Calculations on the HF-induced Ge-Ge cleavage of the SiGe model cluster Ge(GeH3)(SiH3)(OH)-GeH3 in water (1 M etchant, +3 explicit H2O, direct reaction, no adduct formed) with ωB97M-V/SMD//B3LYP-D4 (remark: this method missed its lab check; ωB97M-V's barriers for Ge and SiGe are far above those from measured etch rates) yield a maximum Gibbs energy rise from the reactants or any minimum to a later transition state at 25 °C of 131.5 kJ/mol, a log10 of the reaction rate per bond in 1/s from the Eyring equation at 25 °C with 1 M etchant of -10.3 and a log10 k_Eyring (second order, per bond, k in L mol⁻¹ s⁻¹, dilute limit, 25 °C) of -10.3.
Calculations on F⁻ attack on a Ge(SiH3)(OH)2-SiH3 cluster representing SiGe with Ge–Si bond rupture in aqueous medium (1 M etchant, +6 explicit H2O, direct reaction, no adduct formed) with PBE0-D3(BJ)/SMD//B3LYP-D4 (remark: this method missed its lab check; ωB97M-V's barriers for Ge and SiGe are far above those from measured etch rates) yield a maximum Gibbs energy rise from the reactants or any minimum to a later transition state at 25 °C of 122.3 kJ/mol and a log10 of the reaction rate per bond in 1/s from the Eyring equation at 25 °C with 1 M etchant of -8.6.
With ωB97M-V/C-PCM//B3LYP-D4, we obtain for the scission of the B–O bond in the borosilicate glass model cluster BF2-OSi(OH)3 by aqueous OH⁻ (microsolvated by 3 extra waters, 1 mol/L etchant, associative route, not the most favorable path found) (remark: this method missed its lab check; rough, as a constrained structure stands in for a saddle) a maximum Gibbs energy rise from the reactants or any minimum to a later transition state at 25 °C of 102.4 kJ/mol.
With PBE0-D3(BJ)/SMD//B3LYP-D4, we obtain for the reaction of HCl with TiF3–OTi(OH)3 (model compound for TiO2) that cleaves the Ti–O linkage in aqueous solution (3 more waters included explicitly, 1 mol dm⁻³ etchant with its components already associated, metal first takes up the new ligand) (remark: this method missed its lab check; the metal has fewer neighbors than in many solids, so may react far more easily than its film; the metal may hold too few waters; ωB97M-V's barriers on metals are below measured ones; forms with a further bridge, which can be much lower, were left out) a maximum Gibbs energy rise from the reactants or any minimum to a later transition state at 25 °C of 55.2 kJ/mol and a log10 of the per-bond transition state theory rate in s⁻¹ at 25 °C with 1 M preformed etchant complex of 3.1.
With ωB97M-V/C-PCM//B3LYP-D4, we obtain for the aqueous cleavage of the In-Sb bond of In(OH)2(H2O)-SbH2 (a cluster model of InSb) by OH⁻ (3 further explicit waters, etchant at 1 mol/L, hydrolysis) (remark: this method missed its lab check; the metal has fewer neighbors than in many solids, so may react far more easily than its film; the metal may hold too few waters; ωB97M-V's barriers on metals are below measured ones) a maximum Gibbs energy rise from the reactants or any minimum to a later transition state at 25 °C of 119.8 kJ/mol and a log10 of the reaction rate per bond in 1/s from the Eyring equation at 25 °C with 1 M etchant of -8.2.
With ωB97M-V/C-PCM//B3LYP-D4, we obtain for the aqueous cleavage of the B-N bond of B(OH)2-NHBH2 (a cluster model of boron nitride) by HF (3 additional explicit water molecules, 1 M etchant, associative mechanism) (remark: this method missed its lab check) a maximum Gibbs energy rise from the reactants or any minimum to a later transition state at 25 °C of 71.8 kJ/mol and a log10 of the reaction rate per bond in 1/s from the Eyring equation at 25 °C with 1 M etchant of 0.2.
With ωB97M-V/C-PCM//B3LYP-D4, we obtain for NH3-assisted hydrolysis of the Si–N bond in the silicon nitride cluster model Si(NHSiH3)3-NH2 in aqueous solution (3 additional explicit water molecules, 1 M etchant, associative mechanism) (remark: this method missed its lab check; ωB97M-V's Si-N barriers are far below those from measured etch rates) a maximum Gibbs energy rise from the reactants or any minimum to a later transition state at 25 °C of 81.4 kJ/mol and a log10 of the reaction rate per bond in 1/s from the Eyring equation at 25 °C with 1 M etchant of -1.5.
Calculations on the aqueous oxidation of the Ge-Si bond of Ge(SiH3)(OH)2-SiH3 (a cluster model of SiGe) by H2O2 (3 further explicit waters, etchant at 1 mol/L, a second alternative to the lowest path found, multistep oxidation) with ωB97M-V/SMD//B3LYP-D4 (remark: this method missed its lab check; ωB97M-V's barriers for Ge and SiGe are far above those from measured etch rates) yield a maximum Gibbs energy rise from the reactants or any minimum to a later transition state at 25 °C of 92.1 kJ/mol.